First-principles data

## Cr (1 1 1) surface (Im-3m), 5.7 Å film
DFT-r2SCAN results
remark: doubtful
surface energy σ: 3.84 J m⁻²
measured: Cr (Im-3m): mean surface energy 2.3 J/m² (solid-vapor, at the melting point)

## Sb2SeTe2 (R3m), two-dimensional (2D) nanosheet, 1 layer
vdW-DF-C09 results
remark: doubtful
ionization potential: 5.75 eV

## ordered SnS0.5Se0.5 (Pmc21), two-dimensional (2D) nanosheet, 1 layer
DFT (LDA) results
conduction band minimum below the vacuum level: 3.58 eV

## Cd3SSe2 (Cm), neutral S vacancy (site 1 of 2), 36-atom cell, from the pure elements
MACE-MPA-0+D3(BJ) (machine-learned potential) results
defect formation enthalpy ΔH_f: 2.82 eV

## HgZn2S2Se (Imm2), (100) surface, 5.9 Å film
DFT-PBEsol results
conduction band minimum below the vacuum level: 4.08 eV

## Bi4S3Te3 (P-1), neutral S-on-Te antisite (3-fold site), 30-atom cell, from the pure elements
MACE-MPA-0+D3(BJ) (machine-learned potential) results
defect formation enthalpy ΔH_f: -0.17 eV

## N2SiZn (R3m)
DFT-PBE results
theoretical smallest direct gap: 0.583 eV

## In3GaN4 (P3m1), neutral In vacancy (site 2 of 3), 32-atom cell
DFT-PBE results
net μ_spin per cell: 2.998 Bohr magnetons
max. atomic spin moment m_s: 0.476 Bohr magnetons

## ordered Zr0.2Ti0.8N (0 0 1) surface (I4/m), 6.5 Å film
CHGNet 0.3.0 (machine-learned potential) results
surface energy σ: 0.80 J m⁻²

## AuCuSn2 (Imm2)
DFT-r2SCAN results
remark: doubtful: it includes the strain energy of another functional's geometry
formation energy per atom: -0.05 eV atom⁻¹

## AlNiY (P-62m)
revPBE results
remark: doubtful: it includes the strain energy of another functional's geometry
formation energy per atom: -0.59 eV atom⁻¹

## CuAl3 (C2/m), (010) surface, 5.6 Å film
DFT-PBEsol results
work function: 4.42 eV